Simulation summary

Within HSE06 + Boltzmann transport with a constant mean free path, Ba (space group Cmcm) (r2SCAN-optimized geometry with lattice parameters a < c < b) (remark: not checked against measurements; the structure isn't fully relaxed; the lattice has imaginary phonons at 295 K in one or more functionals) is found to have an orbital magnetoresistance with the field perpendicular to the current (three-axis average, field × mean free path = 100 T nm) of 2.7 %, an orbital magnetoresistance with the field perpendicular to the current (three-axis average, field × mean free path = 1000 T nm) of 78 %, a three-axis-averaged longitudinal orbital magnetoresistance at Bλ = 100 T·nm of 0.73 % and a three-axis-averaged longitudinal orbital magnetoresistance at Bλ = 1000 T·nm of 16 %.
Within LAK + defect scattering theory, Pt on Mo's site in Mo (space group Im-3m) is found to have a residual resistivity per atomic percent in the dilute limit of 7.32 μΩ cm per at.%.
Within HSE06, substitutional lithium on the gallium site in hexagonal GaN (charge -1, spin 1/2, about C3v symmetry, nucleus: Ga with 4 N at 1.88 to 1.97 Å, 3.87 Å from the atom with the most spin, mean of 6 alike) (remark: the isotropic part lacks core polarization) is found to have an isotropic hf interaction constant a of ⁶⁹Ga of -3.98 MHz and a ⁶⁹Ga anisotropic hyperfine parameter b (A∥ = a + 2b) of 0.30 MHz.
The band of the Zr-O stretch of O bonded to Hf and Zr (mixed with the skeletal bend at Hf bonded to five O; skeletal bend at Zr bonded to three Cl and two O; one mode per cell) at the reacting site after the step Hf-O-H* + ZrCl4 → Hf-O-ZrCl3* + HCl (earlier: HfCl4 binds at O-H and loses Cl as HCl, then H2O replaces the grafted group's Cl with OH, releasing HCl (three times)) on α-cristobalite SiO₂(101) with a single-silanol density of 4.9 nm⁻² (cell covering 1.6 square nanometres) was studied in PBEsol (remark: not checked against measurements; the product may have lower forms; less sure, as it couples to atoms that were held; rough, from few k-points), where its total in-plane IR intensity per cell (both components added) equals 27 km/mol.
Within r2SCAN + Boltzmann transport with a constant mean free path, Rb3Cu8S6 (space group C2/m) (r2SCAN structure, axes b < c < a) (remark: this method missed its lab check; the bands' parts of the mean Hall coefficient nearly cancel, so unequal scattering could change even its sign; so anisotropic that a polycrystal's value can lie far from the mean) is found to have an orientation-averaged normal Hall coefficient at 295 K (low field, negative for n-type conduction) of -2.20 ×10⁻¹⁰ m³/C.
Within rev-vdW-DF2 on r2SCAN+rVV10 geometries, individual Au atom on a free-standing 1H-WSe₂ monolayer in which O occupies one Se site of the upper Se plane (remark: not checked against measurements) is found to have a permeation barrier through the sheet from the upper side, relative to the adsorption site where the atom lands of 4.27 eV and an activation energy for passing through the sheet from below, starting from the landing site of 4.27 eV.
Within r2SCAN+rVV10, wurtzite AlN with Sr on 12.5% of the cation sites and Ti on 12.5% of the cation sites (stress-free, one quasi-random Al36Sr6Ti6N48 cell) is found to have an Al effective coordination number of 3.9, a mean bond length around Al of 1.904 Å, a Ti effective coordination number of 3.9, a mean bond length around Ti of 1.937 Å, a Sr effective coordination number of 4.2 and a mean bond length around Sr of 2.388 Å.
Within B2GP-PLYP-D3(BJ)//ωB97X-D3(BJ), the gas-phase DEA reaction ReF₄ + e⁻ → ReF₃⁻ + F (remark: not checked against measurements) is found to have a thermochemical onset at 0 K of 2.71 eV.